formula & symmetry & case & theory & remark & result \\
\hline
Li$_3$Lu$_2$ScTe$_6$ & P$\bar{3}$1m & - & DFT (PBEsol) & - & mean electron effective mass 0.45 electron masses \\
Ga$_4$Al$_3$P$_3$Sb$_4$ & R3m & [0001], [1$\bar{1}$00] shear strain component = +2.25% & DFT (r2SCAN) & - & mean distance to the nearest neighbour 2.470 Å; shortest distance from Al to its first shell of neighbours 2.366 Å; longest distance from Al to its first shell of neighbours 2.672 Å \\
Hf$_2$PdAl$_3$ & R$\bar{3}$m & - & DFT (PBEsol) & without LO-TO splitting & highest zone-center phonon frequency 475 cm⁻¹ \\
TaSiGe & P4/nmm & - & DFT (PBEsol) & - & density 9.821 g/cm³; mean distance to the nearest neighbour 2.603 Å; lattice constant a 3.441 Å; lattice constant c 8.046 Å; mean distance from the Ge site to its 9 nearest neighbours 2.804 Å \\